Q: What does PET-OMAD-S (machine-learned potential) give for NiAl (space group Pmmn)?
A: The Debye temperature from elastic constants is 470.2 K.

Task: estimate the PBEsol result for CuLa2Pd (space group P4/mmm).
Answer: Debye temperature from elastic constants 158.4 K

Q: What does HSE06 give for Al2GaZr (space group I4/mmm)?
A: The Debye temperature from elastic constants is 527.3 K.

Task: estimate the PBEsol result for Be2Mg2SSe3 (space group Cm).
Answer: Debye temperature from elastic constants 346.1 K

Task: estimate the SevenNet-l3i5 (machine-learned potential) result for ClMgO4Ru (space group C2/m).
Answer: Debye temperature from elastic constants 200.5 K

Q: What does PET-OMat-S (machine-learned potential) give for CdGe2Mg3Rh4 (space group Cm)?
A: The Debye temperature from elastic constants is 305.8 K.

Q: What does HSE06 give for F6SbTl (space group R-3)?
A: The Debye temperature from elastic constants is 126.9 K.

Task: estimate the r2SCAN result for HgNa2SSe3Sn (space group Cm).
Answer: Debye temperature from elastic constants 128.4 K

Q: What does PBEsol give for AsBi2PSc4 (space group P2/m)?
A: The Debye temperature from elastic constants is 272.2 K.

Q: What does PBEsol give for AlIn4Sb5 (space group Imm2)?
A: The Debye temperature from elastic constants is 208.1 K.

Task: estimate the PBEsol result for Cu2SnTi (space group I4/mmm).
Answer: Debye temperature from elastic constants 241.0 K

Q: What does PBEsol give for Mg3Zn3S2Te4 (space group P3m1)?
A: The Debye temperature from elastic constants is 214.6 K.

Q: What does r2SCAN give for Ba2Au3Si (space group Pmm2)?
A: The Debye temperature from elastic constants is 167.7 K.

Q: What does r2SCAN give for Ag4Ge2S2SeTe3 (space group P1)?
A: The Debye temperature from elastic constants is 169.7 K.

Q: What does PBEsol give for AgCa2 (space group I4/mmm)?
A: The Debye temperature from elastic constants is 216.7 K.

Task: estimate the PBEsol result for Ba4Hf3PbO12 (space group P4/mmm).
Answer: Debye temperature from elastic constants 453.7 K